First-principles data

hexagonal gallium nitride, As–P defect pair (As_N–P_N), most stable configuration of each charge state; DD-r2SCAN (remark: not checked against measurements); minimum principal component of the elastic dipole tensor for q = 0 (positive = expansive): 39.3 eV; second-largest principal component of the elastic dipole tensor for charge state 0 (positive if the defect expands the lattice): 40.3 eV; largest eigenvalue of the defect force-dipole tensor at charge 0 (positive when the defect expands the lattice): 42.7 eV
iPrOH adsorbed on a free monolayer of WS2, coverage 0.72 × 10¹⁴ cm⁻², molecular state; r2SCAN+rVV10; net Bader charge of the adsorbate: 0.00 e; adsorption-induced vacuum level shift: -0.04 eV
zincite (zinc oxide), Li–Mg defect pair (Li_Zn–Mg_Zn), charge 0, spin 1/2, about Cs symmetry, nucleus: Zn with 4 O at 1.93 to 2.02 Å, 2.02 Å from the atom with the most spin; DD-PBE0 on HSE06 geometries; eQV_zz/h (⁶⁷Zn): 17.0 MHz; net spin within the atom's Voronoi cell: 0.010 electrons
the aqueous cleavage of the Ge-Si bond of Ge(SiH3)2(OH)-SiH3 (a cluster model of SiGe) by HF with H3O⁺, 3 further explicit waters, etchant at 1 mol/L, its parts already together, direct path with no adduct; LC-ωPBE-D3(BJ)/SMD//B3LYP-D4 (remark: this method missed its lab check; ωB97M-V's barriers for Ge and SiGe are far above those from measured etch rates); Gibbs free energy barrier at 25 °C (largest rise from the reactants or any preceding minimum): 177.2 kJ mol⁻¹; log10(k_Eyring/s⁻¹) per bond at 25 °C with 1 mol/L pre-associated etchant: -18.3
single C adatom on the Pd(100) surface; GGA-PBEsol; nearest-neighbour distance to Pd at the preferred adsorption site: 1.98 angstrom; adatom height at the lowest-energy site, relative to the outermost atom of the clean surface: 0.12 angstrom; net Bader charge at the lowest-energy adsorption site: -0.34 e; absolute Hirshfeld spin moment of the adatom at its most stable site: 0.00 μB
monoclinic zirconia, C–La defect pair (C_O–La_Zr), most stable configuration of each charge state; HSE (remark: the supercell may bias an open shell's anisotropy; its two charges lie on unlike sites or axes; not checked against measurements); thermodynamic transition level ε(+3/0) relative to the valence band maximum at a hydrostatic volumetric strain of -1.5%: 3.076 eV; thermodynamic transition level ε(+3/0) relative to the valence band maximum at a hydrostatic volumetric strain of +1.5%: 3.003 eV; Fermi level above E_V at which the stable charge state changes between +3 and 0, with +2% biaxial strain in the (001) plane: 3.080 eV; thermodynamic transition level ε(+3/0) relative to the valence band maximum, uniaxial stress along [100] giving -1% strain: 3.059 eV; thermodynamic transition level ε(+3/0) relative to the valence band maximum, uniaxial stress along [100] giving +1% strain: 3.005 eV
amorphous In-Zn mixed oxide with a molar In-to-Zn ratio of 1:3, O atom (bonded to 4 Zn; 2.95 Å from the defect) at interstitial H (charge +1; as a hydroxyl; nearest metals Zn at 2.4 Å, Zn at 2.5 Å, Zn at 2.7 Å, In at 2.8 Å and Zn at 3.0 Å); r²SCAN (remark: such values missed their lab check; a learned potential made the glass); nuclear quadrupole coupling constant C_Q of ¹⁷O: -2.20 MHz; quadrupolar asymmetry parameter η_Q: 0.35
(100) silicon with a 2×1 dimer reconstruction and every dimer atom singly H-terminated, etch step (*Si)2(*SiH)Si• + BCl3(g) → (*Si)2(*SiH)SiCl + BCl2(g) (the dangling bond taking Cl from BCl3), 1.18 nm² surface cell; rev-vdW-DF2//r2SCAN+rVV10 (remark: not checked against measurements); adsorption energy ΔE_ads of the unreacted species (more negative = more strongly bound): -0.62 eV; relative energy of the separated products (separated reactants = 0): 0.84 eV; ΔE_rxn from isolated reactants to adsorbed products (before desorption): 0.61 eV; energy required to desorb the volatile reaction product: 0.23 eV
zirconium disilicide (ZrSi2) [#63], free-standing (001) slab, 0.73 nm thick,, conduction along [1-10] at 300 K, 4 atomic planes thick; PBEsol + non-self-consistent spin-orbit coupling on rescaled r2SCAN geometries (remark: not checked against measurements); ballistic conductance normalised to width: 4.51 G₀/nm; Sharvin conductance per unit cross section G_Sh/A: 0.481 ×10¹⁵ S/m²; ballistic conductance per area normalized to the bulk value: 1.99; conductivity relative to bulk at the same constant relaxation time: 2.29
silicon carbide (SiC) [#216], interstitial F at the core of the 90° Shockley partial dislocation with Si core atoms, Burgers vector 1/6⟨112⟩, line along ⟨110⟩, glide plane (111), core structure: glide set, with the double-period reconstruction, one defect per 12.3 Å of line; HSE06 on r2SCAN geometries (remark: the same calculation in r2SCAN missed its lab check in Si); defect–dislocation interaction energy at defect charge q = +1, with attraction counted as positive: 4.15 eV; defect–dislocation interaction energy at defect charge q = -1, with attraction counted as positive: 2.34 eV
zinc-blende SiGe, substitutional Y on the Si site (Y_Si), an ordered alloy, charge 0, spin 1/2, about Cs symmetry, nucleus: Y with 4 Ge at 2.73 to 2.82 Å and 1 Si at 3.33 Å, part of the defect, 2.82 Å from the atom with the most spin; r2SCAN on HSE06 geometries (remark: sensitive to the k-mesh; rough, as it's sensitive to the k-mesh; the isotropic part lacks core polarization); ⁸⁹Y Fermi contact coupling a_iso: -8.39 MHz; ⁸⁹Y uniaxial hyperfine constant (A∥ − a_iso)/2: -5.27 MHz
a-InGaZnO (In:Ga:Zn = 3:1:2), Zn atom (bonded to 5 O; 3.65 Å from the defect) at an O vacancy with one H 2.8 Å away (charge -1; as H on metal; the missing O was bonded to 2 In, 1 Ga and 1 Zn; the metals nearest to the vacant site are In at 1.5 Å, In at 2.1 Å, Zn at 2.2 Å, Ga at 2.2 Å and Ga at 3.4 Å); HSE06 on r2SCAN geometries (remark: such values missed their lab check; a learned potential made the glass; metals trap two of the electrons, and in HSE06 such forms are almost never as stable as charge +1); ⁶⁷Zn quadrupolar coupling constant C_Q: -27.2 MHz
ferroelectric t-PbZr0.5Ti0.5O3(001) (P4mm) between (001)-oriented iridium plates with no voltage across them, t = 17 cation planes, (Zr,Ti)O2 at both ends, ordered alloy, fcc Ir electrode adopting the film lattice, abrupt interfaces, monodomain; LDA on r2SCAN+rVV10 geometries (remark: the same calculation in HSE06 missed its lab check; carriers spilled into the film in r2SCAN+rVV10, so barriers and fields reflect a pinned band edge, not the interface); n-type Schottky barrier with polarisation pointing away from the interface: 0.88 eV; Schottky barrier for electrons Φ_Bn (P toward the contact): -0.17 eV; E_F − E_V at the interface that the polarisation points away from: 1.47 eV; E_F − E_V at the interface that the polarisation points towards: 2.53 eV
beta-ZrF4 (-111), ligand transfer F* + AlCl(CH3)2 → CH3* + AlFCl(CH3), which hands CH3 to a top Zr atom (originally bonded to 6 F), 1.80 nm² surface cell; ωB97M-V//r2SCAN+rVV10 (remark: not checked against measurements); ΔE of the deepest bound state found vs. the separated reactants: -1.69 eV; reaction energy from the most stable bound state found to the separated products: 2.18 eV
monoclinic (P21/c) ZrO2 with Zn on 3.12% of the cation sites and Mo on 3.12% of the cation sites, stress-free, one quasi-random Zr30ZnMoO64 cell; HSE06 on r2SCAN+rVV10 geometries (remark: not checked against measurements); total energy relative to the ferroelectric orthorhombic phase (Pca21): -56.4 meV per formula unit
adsorbate-free GaAs(001) with the c(4×4)α structure, reaction AsH2C(CH3)3(g) → AsHC(CH3)3* + H* (dissociative adsorption; AsHC(CH3)3 goes to the Ga atom and H to the As atom) at the two atoms of one dimer (bare Ga and bare As), dimer in the middle position of its block, in-plane cell area 1.28 nm²; r2SCAN+rVV10; zero-point correction to E_a from the adsorbed state: -0.11 eV; ΔE_ZPE of the TS with respect to the separated reactants: -0.09 eV; zero-point energy correction to the adsorption energy before reaction: 0.02 eV; change in zero-point energy from the separated reactants to the product: 0.00 eV
amorphous In2O3, O atom (of a hydroxyl; neighbours In at 2.19 Å (which has 6 O), In at 2.27 Å (6 O), In at 2.29 Å (5 O); H at 0.973 Å; 0.97 Å from the defect) at interstitial H (charge -1; as a hydroxyl; nearest metals In at 2.6 Å, In at 2.7 Å, In at 2.7 Å, In at 2.9 Å and In at 3.5 Å); LAK ΔSCF on r2SCAN geometries (remark: a learned potential made the glass; it may ionize in a larger cell; metals trap two of the electrons, and in HSE06 such forms are almost never as stable as charge +1; includes a lasting rearrangement of the glass; without the cell's charged background, about 0.2 eV higher per unit of positive charge); E_B(O 1s) − ⟨E_B(O 1s, defect-free film)⟩: 2.09 eV
In4AsP3 [P-43m], interstitial Ni, an ordered alloy; r2SCAN+rVV10 with HSE06 band edges (remark: a lower state may be missing; less sure for a partly filled d or f shell); trap level E_t − E_v (+/0): 0.55 eV; trap depth E_c − E_t (+/0): 0.59 eV
gas-phase reaction NbCl5(AsH3) → NbCl5 + AsH3; a collision-limit estimate on PBE0-D3(BJ) (remark: not checked against measurements); log10 of the upper limit to the high-pressure-limit rate constant (s⁻¹) at 200 °C: 12.1; log10 of the upper limit to the high-pressure-limit rate constant (s⁻¹) at 300 °C: 13.0
gaseous SnF(hmds), name: (bis(trimethylsilyl)amido)fluorotin; binary-encounter-Bethe (BEB) theory on Hartree-Fock orbitals with an ωB97M-V threshold (remark: not checked against measurements); E(σ_max) for electron-impact ionization: 74 eV
H atom transfer from adsorbed CH3CCH to the Al-terminated NiAl(100) surface, leaving CH2CCH*; harmonic transition-state theory on r2SCAN+rVV10//rev-vdW-DF2 (remark: the same calculation in rev-vdW-DF2 missed its lab check on barriers); log10 k_fwd (s⁻¹) at 200 °C: 2.7; log10 k_fwd (s⁻¹) at 300 °C: 4.5; log10 k_fwd (s⁻¹) at 400 °C: 5.7; base-10 logarithm of the per-site reverse rate constant in s⁻¹ at 300 °C and unit coverages: 0.2; log10 of the reactive sticking coefficient at 300 °C: 0.0
amorphous In-Zn oxide (In:Zn = 1:5), Zn atom (bonded to 3 O at 1.86 to 1.94 Å), defect-free, quenched sample 6; r2SCAN with semicore states (remark: such values missed their lab check; a learned potential made the glass); ⁶⁷Zn quadrupolar coupling constant C_Q: 52.9 MHz
a-InGaZnO (In:Ga:Zn = 1:2:1), Ga atom (bonded to 4 O; 3.82 Å from the defect) at interstitial H (charge -1; as a hydroxyl; nearest metals In at 2.7 Å, In at 2.9 Å, Ga at 3.1 Å, Ga at 3.2 Å and In at 3.2 Å); r²SCAN (remark: such values missed their lab check; a learned potential made the glass; metals trap two of the electrons, and in HSE06 such forms are almost never as stable as charge +1; includes a lasting rearrangement of the glass); C_Q(⁷¹Ga): 18.1 MHz; quadrupolar asymmetry parameter η_Q: 0.73
hydroxylated α-Al2O3(0001) with a bridging OH density of 15.3 nm⁻², band of the O-H stretch of hydrogen-bonded OH bonded to two Al (2 modes per cell) at the reacting site before the step O-H* + (O)2HfCl2* → (O)3HfCl* + HCl (earlier: HfCl4 binds at O-H and loses Cl as HCl, then the grafted group loses Cl as HCl to another O-H), cell area 1.4 nm²; GGA-PBEsol; ⟨d⟩ of the stretching bonds: 0.986 angstrom
alpha-quartz germanium dioxide [#152], substitutional Mg on the Ge site (Mg_Ge), charge -1, spin 1/2, about C2 symmetry, nucleus: Mg with 4 O at 1.87 to 1.97 Å, part of the defect, 1.96 Å from the atom with the most spin; r2SCAN on HSE06 geometries; ²⁵Mg quadrupolar coupling constant C_Q: 14.4 MHz; net spin within the atom's Voronoi cell: -0.009 electrons
product complex for the gas-phase ligand-exchange reaction TiF4 + GeH4 → TiHF3 + GeH3F, spin multiplicity 1; ωB97M-V//ωB97X-D3(BJ) (remark: not checked against measurements); H_rel (298 K, separated reactants as zero): 95.2 kJ mol⁻¹
uncoated AlN(10-10) substrate, ordered monolayer of the amine C4H11N (R-NH2 → RNH2*, R = butyl), Γ = 3.24 molecules nm⁻², 1/cell; rev-vdW-DF2 (remark: not checked against measurements; protons moved, so the layer isn't quite the equation's product); reaction energy per molecule relative to the uncoated surface and gas-phase molecules (negative = favorable): -2.77 eV; SAM formation energy per area vs the unfunctionalized surface and gas-phase precursor (favorable when negative): -9.0 eV/nm²
bare Mo(110), band of the symmetric Co-C stretch of CH bonded to two C and Co (one mode per cell) at the reacting site after the step CoCp(CO)2 → Co(C5H5)(CO)* + CO*, 1.1 nm² cell; rev-vdW-DF2 (remark: not checked against measurements; the product may have lower forms); infrared intensity I_⊥ (per cell, field perpendicular to the surface plane): 0.8 km/mol
MoF6* + SiH3* → MoF5* + SiH3F* step on the (110) surface of Mo5Si3 with Si termination; r2SCAN+rVV10//rev-vdW-DF2 (remark: the same calculation in rev-vdW-DF2 missed its lab check; a lower path, on which other bonds change too, may exist; further bonds break past the saddle); E_a relative to separately adsorbed reactants: 1.70 eV
HCOOH on acac-precovered Ir(211) (1.6 acac/nm²), 1.82 nm² cell, acac: acetylacetonate; RPBE//rev-vdW-DF2 (remark: the same calculation in rev-vdW-DF2 missed its lab check on clean surfaces; the layer rearranges into a lower form than its reference; the search may have missed a lower arrangement of the layer; the clean surface's cell may differ in width); change in adsorbate binding energy from the clean surface (positive = weakened, negative = strengthened): 0.20 eV
amorphous Al2O3 film on amorphous SiO2, O atom (bonded to 2 Si at 1.60 to 1.64 Å with an angle of 123°; 2.7 Å from the defect's centre; 2.3 Å into the amorphous SiO2 from the interface) at interstitial H (charge -1; 4.5 Å into the amorphous SiO2 from the interface) in a stack; HSE06 ΔSCF (remark: atoms' shifts narrowly missed their lab check; one small model of the interface); change in the same atom's O 1s binding energy on introducing the defect: -0.91 eV
titanium monosilicide (TiSi) [#62], Re diffusing by the vacancy mechanism, on the Ti site, paired with a V_Ti, axes b < c < a; PBEsol on r2SCAN geometries (remark: not checked against measurements; activation energies built on it missed their lab check); activation energy for migration in the [010] direction: 3.61 eV; E_m (3D), upper bound: 3.76 eV; peak energy of the highest impurity–vacancy exchange step, measured from the most strongly bound impurity–vacancy pair: 3.61 eV